DFT results

Task: estimate the r2SCAN (our DFT code, on a learned potential's structure, mesh ang: 32) result for a (10-11) grain boundary in Ru with O at interstitial sites 1 and 2.
Answer: segregation energy per defect -1.87 eV and boundary energy -3.94 J/m²

Q: What does r2SCAN (VASP, relaxed) give for substitutional B on Si site 1 (1 Ti and 4 Si neighbors) in layer 2 of the a-Ti0.50Si0.50/Si interface (sample 11)?
A: The segregation energy from the bulk is -0.41 eV, the shift of the electron barrier is 0.06 eV and the volume added by the dopant is -15.5 Å³.

Task: estimate the LDA (CP2K, on a learned potential's structure, transmission mesh ang: 130) result for a Σ27(115) CSL boundary in elemental Cu.
Answer: specific resistance 0.083 fΩ m²

Task: estimate the DFT (r2SCAN) result for the Mo Σ5(210) grain boundary with substitutional O at the tight site.
Answer: segregation energy per defect -3.07 eV, boundary energy 0.0300 J/m² and excess volume 0.552 Å

Task: estimate the HSE06 (our DFT code, unrelaxed, k points: 2) result for sample 1 of the Si/amorphous Ti0.50Si0.50 junction with Si replaced by As at site 9 of the film (neighbour shell of 6 Ti and 3 Si).
Answer: segregation energy from the bulk -0.65 eV and shift of the electron barrier 0.008 eV

Q: What does hybrid DFT (HSE06) give for Si migration along the Si²⁺–O–Si⁴⁺ path at the Si(001)/SiO2 interface (model A, across-type path 19, Si–O–Si angle 144°)?
A: The formation energy relative to the atom in crystalline Si is 4.25 eV, the energy change in the hop is -0.120 eV and the migration barrier is 0.87 eV.